Calculated properties

## InGaAsSb in #17, (110) surface plane, 4.3 Å thick
hybrid DFT (HSE06) results
electron affinity: 3.58 eV

## ScCu₂Si₂ (scandium copper silicide) in #139, neutral Cu-site vacancy, 25-atom host supercell
mBEEF results
near-Fermi-level density of states (DOS, window half-width ≈ 0.4 eV): 0.253 states/eV per atom

## CaMg₅Se₆ (calcium magnesium selenide) in #12, neutral Ca-on-Mg antisite defect (site 2 of 3), 36-atom host supercell
DD-PBE0 results
calculated largest spacing between adjacent energy levels near the Fermi level: 3.422 eV
calculated energy separation between the highest filled and lowest empty states: 3.422 eV

## WPt6Ni in P4/mmm, neutral W vacancy, 32-atom cell
DFT-PBEsol results
near-Fermi-level density of states (DOS, window half-width ≈ 0.4 eV): 1.205 states/eV per atom
electron spin polarization in an energy window around E_F: -13.75 %
total spin magnetic moment of the cell: 2.524 μB
maximum site-projected spin moment: 0.507 μB

## W₂RuPt intermetallic in #139, (100) surface plane, 3.9 Å thick
DFT (r2SCAN) results
avg. NN distance r_NN: 2.569 Å
slab thickness between the outermost nuclei: 2.021 Å
shortest interatomic distance: 2.543 Å

## CrS2 in R3m, Cl substituting for S (site 1 of 2), 1 in 32
rVV10 results
energy of substitution: 0.41 eV

## NiAs-type TiSe in P63/mmc, Mn substituting for Ti, 1 in 18
SevenNet-0 (machine-learned potential) results
energy of substitution: 1.43 eV

## YbHg₂ intermetallic, slab cut parallel to the (112̄0) plane, approximately 10 Å thick, with Au on the outermost Hg sites
DFT-PBEsol results
remark: doubtful
near-Fermi-level density of states (DOS, window half-width ≈ 0.2 eV): 1.534 states/eV per atom

## sodium aurate in #63, neutral O self-interstitial, 48-atom host supercell
GW (G0W0@r2SCAN) results
calculated largest spacing between adjacent energy levels near the Fermi level: 3.224 eV
calculated energy separation between the highest filled and lowest empty states: 3.224 eV

## Zr₃Sn intermetallic in #221
DFT (r2SCAN) results
near-Fermi-level density of states (DOS, window half-width ≈ 0.2 eV): 1.079 states/eV per atom
mean carrier speed at the Fermi energy: 3.083 10⁵ m/s

## Be2Ge2PSb3 in C2
MACE-MPA-0+D3(BJ) (machine-learned potential) results
Debye temperature Θ_D from the average sound velocity: 278.3 K

## MgPt₃ intermetallic in #65
optB88-vdW results
near-Fermi-level density of states (DOS, window half-width ≈ 0.4 eV): 0.663 states/eV per atom

## Al₅PAsSb₃ in #160, neutral As-site vacancy, 40-atom host supercell
SCAN results
calculated energy separation between the highest filled and lowest empty states: 0.000 eV

## ScTiSnN (scandium titanium tin nitride) in #164, O-for-N substitution (next to 6 Ti), site fraction 1/8
hybrid DFT (HSE06) results
energy of substitution: -0.87 eV

## MoRu3Al2 in P4/mmm, (110) surface, 8.4 Å film
DFT (LDA) results
remark: doubtful: it includes the strain energy of another functional's geometry
specific surface energy: 2.91 J/m2

## Ba₂PoMnO₆ in #225, neutral Mn self-interstitial, 40-atom host supercell
DFT (r2SCAN) results
remark: not the ground state
largest host-atom relaxation distance: 0.490 Å

## trigonal Se in P3121, Mo substituting for Se, 3.7% Mo
PBEsol+DMFT results
largest long-lived d-shell local moment in the paramagnetic state: 1.115 μB
maximum equal-time d-shell moment: 2.043 μB

## La₃GeS₂ in #71, (001) surface plane, 18.8 Å thick
PET-OMat-S (machine-learned potential) results
specific surface energy: 0.72 J/m2

## Au₃SnSb₂ (gold tin antimonide) in #139
BEEF-vdW results
near-Fermi-level density of states (DOS, window half-width ≈ 0.4 eV): 0.438 states/eV per atom

## MgZn₃SSe₃ in #8, neutral Mg-site vacancy, 32-atom host supercell
DFT (r2SCAN) results
average outward displacement of the defect's nearest neighbors: -0.083 Å
largest host-atom relaxation distance: 0.210 Å

## ScGeSe in #129, (100) surface plane, 5.5 Å thick
hybrid DFT (HSE06) results
calculated energy gap: 0.00 eV

## Ti₅V₃N₂ (titanium vanadium nitride) in #139
HISS results
volume per atom: 13.2 A^3/atom

## NbW₄CN₄ in #156, O-for-N substitution (site 2 of 4), site fraction 1/16
hybrid DFT (HSE06) results
energy of substitution: -0.71 eV

## Pd₅BiSe₂ (palladium bismuth selenide), Sb-for-Bi substitution in a sheet, site fraction 1/4
DFT-PBEsol results
energy of substitution: -0.59 eV